Computed values

We ran HSE06+D3(BJ) on Ga4Se3S (C2/m) and found that its theoretical band gap is 2.01 eV.

We ran vdW-DF2 on AgFeY3 (010) (#11) (5.7 Å thick layer) and found that its density of states within about 0.2 eV of the Fermi level is 0.923 states/eV per atom.

We ran DFT (PBEsol) on La2O7Si2 (#12) (remark: doubtful) and found that its hole mass (harmonic mean over directions) is 1.272 m_e.

When the (11-20) surface of Pb2Cd2SnSe5 (R-3m) (8.4 Å film) is calculated with HSE06 hybrid DFT, the ionization energy is 5.00 eV.

When Al5In (110) (#123) (10.4 Å thick layer) is calculated with DFT (PBEsol), the surface energy is 0.84 J/m².

We ran r2SCAN+SOC on fluorite-type Al2Au (311) (16.3 Å thick layer) and found that its surface energy is 1.69 J/m².

We ran r2SCAN+D3(BJ) on Ga2In2Se3Te (#6) and found that its electron effective mass is 0.14 electron masses.

When the (11-20) surface of Hf6ZrTi2 (P6/mmm) (9.7 Å film) is calculated with HSE06 hybrid DFT, the density of states within about 0.2 eV of the Fermi level is 0.914 states/eV per atom.

We ran r2SCAN meta-GGA on a substitutional tellurium impurity at the zinc site in perovskite GeO3Zn (#62) (1 in every 8 substituted) and found that its lattice constant a is 5.514 Å, its lattice constant b is 7.780 Å, its lattice constant c is 4.988 Å, its mean distance from the doped site to its 4 nearest neighbours is 2.009 Å and its change in volume per atom is 13.81 %.

When BaO6RuSb (#149) is calculated with PBEsol+SOC (remark: doubtful: the moment doesn't fit the electron count, so bands are partly filled on this k-mesh), the largest spin moment on one atom is 1.867 μB and the largest orbital moment on one atom, in size is 0.036 μB.

When a substitutional calcium impurity at the lanthanum site in La2Ni3Ru (#166) (1 in every 8 substituted) is calculated with HISS+SOC, the density of states within about 0.4 eV of the Fermi level is 0.502 states/eV per atom.

We ran r2SCAN meta-GGA on MgO6Zn5 (100) (#12) (6.4 Å thick layer) and found that its surface energy is 0.87 J/m².